Simulation summary

clean (001)-oriented monoclinic HfO2 surface, F atom (bonded to S, and to Hf of the surface) of intact adsorbed SF6, surface coverage 0.95 nm⁻² by r2SCAN ΔSCF on r2SCAN+rVV10 geometries (remark: its lab check passed, but had no case like this; the surface is metastable, as it has a lower form) -> F 1s core-level binding energy (CLBE, from the surface's pre-adsorption vacuum level, aligned to one measured peak) 694.33 eV
fluorinated wurtzite ZnO(10-10), with 11.9 F per nm², surface F atom (bonded to 3 Zn; 3.0 Å below the adsorbate-free surface's top heavy atom) beside reacted HF (split into F (on Zn) and H (on O)), coverage 0.75 per nm² by HSE06 ΔSCF on r2SCAN+rVV10 geometries (remark: its lab check passed, but had no case like this; the surface is metastable, as it has a lower form; other products may be lower) -> F 1s core-level binding energy (CLBE, from the surface's pre-adsorption vacuum level, aligned to one measured peak) 691.51 eV
hydroxyl-covered monoclinic ZrO2(-111) with a bridging OH density of 4.5 × 10¹⁴ cm⁻², F atom (bonded to C; one of 2 alike) of intact adsorbed hexafluorobutadiene, surface coverage 0.75 nm⁻² by HSE06 ΔSCF on r2SCAN+rVV10 geometries (remark: its lab check passed, but had no case like this) -> F 1s core-level binding energy (CLBE, from the surface's pre-adsorption vacuum level, aligned to one measured peak) 693.09 eV